First-principles data

Calculations on the band of the O-H stretch of weakly hydrogen-bonded OH bonded to Si (the higher in wavenumber of 2 such; 2 modes per cell) at the reacting site before the step O-SiMe3* + HfCl4 → O-HfCl3* + SiMe3Cl (earlier: SiMe3(NMe2) binds at O-H and loses NMe2 as HNMe2) on SiO₂(101) (α-cristobalite, 4.9 single silanols/nm²) (cell area 1.6 nm²) with r²SCAN+rVV10 yield a mean bond distance of the stretching bonds of 0.965 Å, a longitudinal interatomic force constant (Cartesian IFC) of the bond of 48.6 eV/Å² and a H···O hydrogen-bond length of 2.42 Å.